Computed values

With r²SCAN, we obtain for Ta4Co2N(111) surface (space group Fd-3m) a γ_surf of 2.8 J m-2. Calculations on Ca2RuGa3(11-20) surface (space group P63/mmc) with r²SCAN yield a γ_surf of 1.0 J m-2. Calculations on the (211) surface of Gd2Sn2O7 (space group Fd-3m) with r²SCAN (remark: may be polar) yield a γ_surf of 1.9 J m-2. With r²SCAN, we obtain for ScNiAl2(041) surface (space group Cmcm) (non-spin-polarized) a γ_surf of 1.8 J m-2. With r²SCAN, we obtain for TaMn3Ni12(113) surface (space group P4/mmm) a γ_surf of 2.4 J m-2. Calculations on Cs3ReO4(110) surface (space group I-42m) with r2SCAN+rVV10 (remark: perhaps lowered by a distortion) yield a γ_surf of 0.4 J m-2. With r2SCAN+rVV10, we obtain for AsTeSe3(201) surface (space group P21/m) (remark: perhaps lowered by a distortion) a γ_surf of 0.2 J m-2. Calculations on Fe13Ir3(210) surface (space group P4/mmm) with r²SCAN yield a γ_surf of 2.7 J m-2. Calculations on TiCuSiAs(113) surface (space group P4/nmm) with PBEsol yield a γ_surf of 1.5 J m-2. Calculations on the (20-1) surface of LSO (LSO) with r²SCAN yield a γ_surf of 1.2 J m-2. With r2SCAN+rVV10, we obtain for the (100) surface of Cs2NaAsBr6 (space group Fm-3m) a γ_surf of 0.2 J m-2. Calculations on CdI2-type cobalt(II) iodide(20-21) surface with r2SCAN+rVV10 yield a γ_surf of 0.5 J m-2. With r²SCAN, we obtain for chalcopyrite-ordered GaSb0.5As0.5(110) surface a γ_surf of 0.6 J m-2. With r2SCAN+rVV10, we obtain for Al2TeSe4(110) surface (space group I4/m) a γ_surf of 0.4 J m-2. Calculations on the (331) surface of Co2RuAl (space group Fm-3m) with r²SCAN yield a γ_surf of 2.5 J m-2. Calculations on Fe3Ni13(110) surface (space group Im-3m) with r²SCAN yield a γ_surf of 2.6 J m-2. With r²SCAN, we obtain for MoCr3(310) surface (space group Cmcm) a γ_surf of 2.9 J m-2. Calculations on the (20-1) surface of Al4SiO8 (space group C2/m) with r2SCAN+rVV10 yield a γ_surf of 1.4 J m-2. With r²SCAN, we obtain for Sc3NiSi3(001) surface (space group C2/m) (non-spin-polarized) a γ_surf of 1.5 J m-2. With r²SCAN, we obtain for inverse perovskite Ba3SiO(001) surface a γ_surf of 0.5 J m-2. With r²SCAN, we obtain for Hf3Al2(210) surface (space group P42/mnm) a γ_surf of 2.0 J m-2. Calculations on ordered Au2Se2.5S0.5(111) surface (space group Pmmn) with r²SCAN (remark: perhaps lowered by a distortion) yield a γ_surf of 0.1 J m-2. With r²SCAN, we obtain for the (110) surface of PdTe5 (space group P2/m) a γ_surf of 0.2 J m-2. With r2SCAN+rVV10, we obtain for the (20-25) surface of Fe12As5 (space group R32) a γ_surf of 1.5 J m-2.